When an O vacancy holding one H (charge 0; as H on metal; the missing O was bonded to 3 In; nearest metals In at 1.8 Å, In at 2.0 Å, In at 2.2 Å, Zn at 3.1 Å and Zn at 3.3 Å) in a-InGaZnO4 at a low density of 4.75 g/cm³ is calculated with DFT (r2SCAN) (remark: not checked against measurements; a learned potential made the glass; it may ionize in a larger cell; this form is never the stable one in HSE06), the standard deviation of the complete electron paramagnetic resonance line shape from hyperfine coupling to indium, gallium and hydrogen nuclei is 314.3 mT, the standard deviation σ of the entire In, Ga and H hyperfine pattern in ESR after removing the nucleus with the largest contribution is 161.9 mT and the unpaired-spin participation ratio relative to the cell size (about 170 atoms) is 0.054.
We ran HSE06 on r2SCAN geometries on an O vacancy holding one H (charge 0; as H on metal; the missing O was bonded to 1 In and 2 Zn; nearest metals Zn at 1.8 Å, Zn at 1.9 Å, In at 2.5 Å, Zn at 2.8 Å and In at 3.0 Å) in amorphous indium gallium zinc oxide with an atomic ratio of In:Ga:Zn = 1:1:4 (remark: not checked against measurements; a learned potential made the glass; this form is never the stable one in HSE06) and found that its standard deviation of the complete electron paramagnetic resonance line shape from hyperfine coupling to indium, gallium and hydrogen nuclei is 645.7 mT, its standard deviation σ of the entire In, Ga and H hyperfine pattern in ESR after removing the nucleus with the largest contribution is 2.5 mT and its unpaired-spin participation ratio relative to the cell size (about 160 atoms) is 0.025.
We ran DFT (r2SCAN) on an O vacancy with one H 2.3 Å away (charge 0; as H on metal; the missing O was bonded to 3 In and 1 Zn; the metals nearest to the vacant site are In at 1.9 Å, In at 2.0 Å, In at 2.7 Å, Zn at 2.7 Å and In at 3.4 Å) in amorphous In-Ga-Zn oxide (In:Ga:Zn = 5:1:3) (remark: not checked against measurements; a learned potential made the glass; the structure isn't a minimum in HSE06; this form is never the stable one in HSE06) and found that its standard deviation of the complete electron paramagnetic resonance line shape from hyperfine coupling to indium, gallium and hydrogen nuclei is 202.8 mT, its standard deviation σ of the entire In, Ga and H hyperfine pattern in ESR after removing the nucleus with the largest contribution is 128.2 mT and its unpaired-spin participation ratio relative to the cell size (about 170 atoms) is 0.059.
When an O vacancy holding one H (charge 0; as H on metal; the missing O was bonded to 2 In and 1 Ga; nearest metals In at 2.1 Å, Ga at 2.2 Å, In at 2.4 Å, Zn at 3.8 Å and In at 3.9 Å) in amorphous indium gallium zinc oxide with an atomic ratio of In:Ga:Zn = 10:1:1 is calculated with DFT (r2SCAN) (remark: not checked against measurements; a learned potential made the glass; it may ionize in a larger cell; this form is never the stable one in HSE06), the standard deviation of the complete electron paramagnetic resonance line shape from hyperfine coupling to indium, gallium and hydrogen nuclei is 519.5 mT, the standard deviation σ of the entire In, Ga and H hyperfine pattern in ESR after removing the nucleus with the largest contribution is 26.3 mT and the unpaired-spin participation ratio relative to the cell size (about 180 atoms) is 0.035.
When an O vacancy with two H 2.4 and 2.7 Å away (charge +1; as H2; the missing O was bonded to 1 In, 1 Ga and 1 Zn; the metals nearest to the vacant site are Ga at 2.0 Å, Zn at 2.0 Å, In at 2.9 Å, Ga at 3.1 Å and Ga at 3.2 Å) in amorphous indium gallium zinc oxide with an atomic ratio of In:Ga:Zn = 1:2:1 is calculated with DFT (r2SCAN) (remark: not checked against measurements; a learned potential made the glass; this form is never the stable one in HSE06), the standard deviation of the complete electron paramagnetic resonance line shape from hyperfine coupling to indium, gallium and hydrogen nuclei is 82.4 mT, the standard deviation σ of the entire In, Ga and H hyperfine pattern in ESR after removing the nucleus with the largest contribution is 12.8 mT and the unpaired-spin participation ratio relative to the cell size (about 170 atoms) is 0.032.
When an O vacancy holding one H (charge 0; as H on metal; the missing O was bonded to 1 In, 1 Ga and 1 Zn; nearest metals In at 2.0 Å, Zn at 2.2 Å, Ga at 2.4 Å, Zn at 3.1 Å and Zn at 3.2 Å) in amorphous indium gallium zinc oxide with an atomic ratio of In:Ga:Zn = 1:1:2 is calculated with DFT (r2SCAN) (remark: not checked against measurements; a learned potential made the glass; it may ionize in a larger cell; this form is never the stable one in HSE06), the standard deviation of the complete electron paramagnetic resonance line shape from hyperfine coupling to indium, gallium and hydrogen nuclei is 218.0 mT, the standard deviation σ of the entire In, Ga and H hyperfine pattern in ESR after removing the nucleus with the largest contribution is 139.7 mT and the unpaired-spin participation ratio relative to the cell size (about 160 atoms) is 0.033.
We ran DFT (r2SCAN) on an O vacancy with one H 2.0 Å away (charge 0; as H on metal; the missing O was bonded to 2 In and 2 Zn; the metals nearest to the vacant site are Zn at 1.9 Å, In at 2.0 Å, In at 2.2 Å, Zn at 3.0 Å and Zn at 3.3 Å) in a-In-Zn-O (cation ratio In:Zn = 1:2) (remark: not checked against measurements; a learned potential made the glass; it may ionize in a larger cell; this form is never the stable one in HSE06) and found that its standard deviation of the complete electron paramagnetic resonance line shape from hyperfine coupling to indium, gallium and hydrogen nuclei is 158.3 mT, its standard deviation σ of the entire In, Ga and H hyperfine pattern in ESR after removing the nucleus with the largest contribution is 60.1 mT and its unpaired-spin participation ratio relative to the cell size (about 160 atoms) is 0.098.
We ran LAK on r2SCAN geometries on an O vacancy with one H 2.1 Å away (charge 0; as H on metal; the missing O was bonded to 3 Ga; the metals nearest to the vacant site are Ga at 1.7 Å, Ga at 2.2 Å, Ga at 2.4 Å, Ga at 3.2 Å and Ga at 3.4 Å) in a-In-Ga-O (cation ratio In:Ga = 1:5) (remark: not checked against measurements; a learned potential made the glass; this form is never the stable one in HSE06) and found that its standard deviation of the complete electron paramagnetic resonance line shape from hyperfine coupling to indium, gallium and hydrogen nuclei is 161.6 mT, its standard deviation σ of the entire In, Ga and H hyperfine pattern in ESR after removing the nucleus with the largest contribution is 4.4 mT and its unpaired-spin participation ratio relative to the cell size (about 180 atoms) is 0.019.
We ran LAK on r2SCAN geometries on an O vacancy holding one H (charge 0; as H on metal; the missing O was bonded to 3 In and 1 Zn; nearest metals In at 2.0 Å, In at 2.1 Å, In at 2.4 Å, Zn at 2.5 Å and Zn at 3.5 Å) in amorphous In-Ga-Zn oxide (In:Ga:Zn = 2:1:1) (remark: not checked against measurements; a learned potential made the glass; it may ionize in a larger cell; this form is never the stable one in HSE06) and found that its standard deviation of the complete electron paramagnetic resonance line shape from hyperfine coupling to indium, gallium and hydrogen nuclei is 272.5 mT, its standard deviation σ of the entire In, Ga and H hyperfine pattern in ESR after removing the nucleus with the largest contribution is 120.6 mT and its unpaired-spin participation ratio relative to the cell size (about 170 atoms) is 0.064.
When an O vacancy with one H 2.7 Å away (charge 0; as H on metal; the missing O was bonded to 1 In and 2 Zn; the metals nearest to the vacant site are In at 1.7 Å, Zn at 2.2 Å, Zn at 2.5 Å, Zn at 2.6 Å and Zn at 3.1 Å) in a-In-Zn-O (cation ratio In:Zn = 1:5) is calculated with LAK on r2SCAN geometries (remark: not checked against measurements; a learned potential made the glass; this form is never the stable one in HSE06), the standard deviation of the complete electron paramagnetic resonance line shape from hyperfine coupling to indium, gallium and hydrogen nuclei is 468.0 mT, the standard deviation σ of the entire In, Ga and H hyperfine pattern in ESR after removing the nucleus with the largest contribution is 2.2 mT and the unpaired-spin participation ratio relative to the cell size (about 150 atoms) is 0.043.
When an O vacancy holding one H (charge 0; as H on metal; the missing O was bonded to 1 In, 1 Ga and 1 Zn; nearest metals Ga at 2.1 Å, Zn at 2.2 Å, In at 2.2 Å, Zn at 3.3 Å and Zn at 3.5 Å) in amorphous indium gallium zinc oxide with an atomic ratio of In:Ga:Zn = 1:3:6 is calculated with DFT (r2SCAN) (remark: not checked against measurements; a learned potential made the glass; it may ionize in a larger cell; this form is never the stable one in HSE06), the standard deviation of the complete electron paramagnetic resonance line shape from hyperfine coupling to indium, gallium and hydrogen nuclei is 151.5 mT, the standard deviation σ of the entire In, Ga and H hyperfine pattern in ESR after removing the nucleus with the largest contribution is 20.0 mT and the unpaired-spin participation ratio relative to the cell size (about 150 atoms) is 0.023.